At the DFT (r2SCAN) level, Zr2Ti [Cmcm] shows a number of electrons in occupied 4d states per Zr atom of 3.2, a zirconium 4d band centre (filled states only, Fermi level at zero) of -1.57 eV, a number of electrons in occupied 3d states per Ti atom of 2.8 and a titanium 3d band centre (filled states only, Fermi level at zero) of -1.29 eV.
At the DFT (r2SCAN) level, Ba2RhIr [Amm2] shows an average net Bader charge per Ba atom of 1.15 e, an average net Bader charge per Rh atom of -1.02 e and an average net Bader charge per Ir atom of -1.29 e.
At the DFT (r2SCAN) level, Zr2CrIr2CuAl2 [P-4m2] shows a formation energy from the elements of -0.70 eV/atom.
At the DFT (r2SCAN) level, Ca2Ga3Sn [Cm] shows a D(EF) of 0.36 per eV per atom.
At the DFT (r2SCAN) level, PdPtZn4 [C2/m] shows an average net Bader charge per Pd atom of -0.55 e, an average net Bader charge per Pt atom of -0.99 e and an average net Bader charge per Zn atom of 0.38 e.
According to DFT (r2SCAN), Ag2HfAs2O6 [C2/m] has a bulk elastic modulus of 50 GPa.
At the r²SCAN shifted to the HSE06 gap level, RaIn2O4 [P2_1/m] shows an optical absorption edge at 1 μm⁻¹ (direct transitions only) of 3.99 eV, a calculated absorption onset energy minus bandgap of 0.61 eV, an optical absorption edge at 10 μm⁻¹ (direct transitions only) of 4.49 eV, a direct optical absorption coefficient α at λ = 589 nm of 0.00 per μm and an ideal solar cell efficiency η (thickness L = 0.5 μm, direct absorption) of 0.1 %.
According to r²SCAN+rVV10, La6OsCl10 [P-1] has a C45 of 2.1 GPa, a C46 of 0.6 GPa and a C56 of 2.2 GPa.
At the DFT (r2SCAN) level, LaAu2Al3 [C2/m] (remark: metallic, and in good metals electrons carry most of the heat) shows a κe (Wiedemann–Franz, 300 K) of 25 W m-1 K-1, a ratio of bulk to shear moduli (K/G) of 2.06, a longitudinal elastic wave velocity (vl) of 4.48 km s⁻¹, a sound velocity vT (shear mode) of 2.43 km s⁻¹, an average speed of sound of 2.71 km s⁻¹, a Debye temperature (ΘD) of 298 K and a minimal lattice thermal conductivity (k_min) of 0.71 W m-1 K-1.
According to r²SCAN+U, NiTeO2 [P1] has an E(VB) − E(VB−1) in the spin channel of the valence-band maximum of 0.22 eV.
At the DFT (r2SCAN) level, Sr2Sb2O2Se3 [C2/m] shows a ratio of bulk to shear moduli (K/G) of 1.97, a longitudinal elastic wave velocity (vl) of 3.65 km s⁻¹, a sound velocity vT (shear mode) of 2.01 km s⁻¹, an average speed of sound of 2.24 km s⁻¹, a Debye temperature (ΘD) of 231 K and a minimal lattice thermal conductivity (k_min) of 0.51 W m-1 K-1.
According to DFT (r2SCAN), Mg6CoIn2 [P-62m] has a Co 3d projected DOS at the Fermi level (states/eV per Co atom) of 0.86, an In 5s projected DOS at the Fermi level (states/eV per In atom) of 0.055 and an In 5p projected DOS at the Fermi level (states/eV per In atom) of 0.61.
At the r²SCAN+U+rVV10 level, V3TeCl7 [P3m1] shows an ab-plane hole mass of 36 m0.
According to r²SCAN+rVV10, Ca5Ge2Sb2 [Cmce] has a number of electrons in occupied 5p states per Sb atom of 4.8 and an antimony 5p band centre (filled states only, Fermi level at zero) of -1.59 eV.
According to DFT (r2SCAN), Mg4ZnSn3 [P4/mmm] has an interband contribution to ε2 at 0.5 eV of 62, an interband contribution to ε2 at 0.75 eV of 39, an interband contribution to ε2 at 1 eV of 48, an interband contribution to ε2 at 1.25 eV of 20, an interband contribution to ε2 at 1.5 eV of 15 and an interband contribution to ε2 at 2 eV of 19.
According to r²SCAN+U, CuRh3O6 [R3] has a formation energy from the elements of -0.91 eV/atom.